According to HSE06@PBE, a (010) slab of Li₃Al₂GaO₆ (space group C2/m) (4.3 Å thick film) has an electron affinity of 2.62 eV.
At the WC level, a (010) slab of Tl₃AsSe₂S (space group Cm) (9.6 Å thick film) shows an electron affinity of 3.28 eV.
According to HSE06@PBE, a (010) slab of CdHg₂Zn₃Se₆ (space group Cm) (6.3 Å thick film) has an electron affinity of 4.19 eV.
At the HSE06 hybrid DFT level, a (110) film of GaSb (about 9 Å thick) shows an electron affinity of 3.71 eV.
At the HSE06@PBE level, a sheet of SnSSe (space group Cm) (2 layers) (remark: doubtful) shows an electron affinity of 5.01 eV.
At the rSCAN level, the (111) surface of cubic SrF2 (space group Fm-3m) (13.5 Å film) shows an electron affinity of 1.08 eV.
At the DFT (PBE) level, a 2D form of WRe₂S₃Se₃ (remark: doubtful) shows an electron affinity of 4.18 eV.
According to DFT-LDA, a 2D form of Pt₃SSe₅ (remark: doubtful) has an electron affinity of 4.78 eV.
According to DFT (PBEsol), the (11-20) surface of CdMnTe2 (space group P3m1) (4.5 Å film) (remark: not the ground state) has an electron affinity of 4.20 eV.
At the r2SCAN+rVV10 level, the (100) surface of GaBP2 (space group P-4m2) (15.8 Å film) shows an electron affinity of 4.65 eV.
According to DFT (PBE), a (100) slab of Pb₂SnSeTe₂ (space group Imm2) (8.9 Å thick film) has an electron affinity of 3.83 eV.
At the DFT (PBEsol) level, a (100) slab of SiGeO₄ (space group P2₁) (13.2 Å thick film) shows an electron affinity of 5.71 eV.
At the DFT (PBE) level, a 2D form of Cd₄I₃Br₃Cl₂ (remark: doubtful) shows an electron affinity of 3.96 eV.
At the HSE06@PBE level, a (11-20) slab of Y₂SSe₂ (space group P-6m2) (6.6 Å thick film) shows an electron affinity of 2.85 eV.
According to PBEsol+D3(BJ), a (010) slab of BaSeS (space group Cc) (9.8 Å thick film) has an electron affinity of 3.16 eV.
At the HSE06 hybrid DFT level, the (11-20) surface of Al4P3As (space group R3m) (5.9 Å film) shows an electron affinity of 5.01 eV.